formula & symmetry & system & method & shortest interatomic distance from He in the bulk crystal (charge state 0) [Å] & net charge on the helium atom from Löwdin population analysis, for the bulk defect with total charge 0 [e] & V_rel in bulk (charge state 0) [Å³] \\
\hline
cubic Si & Fd-3m, No. 227 & perfect 60° dislocation with an interstitial He at its core,, Burgers vector 1/2⟨110⟩, line along ⟨110⟩, glide plane (111), core structure: glide set, with a 5/7 ring and its core atoms paired along the line, one defect per 15.4 Å of line & DFT (r2SCAN) & 2.40 & 0.06 & 4.4 \\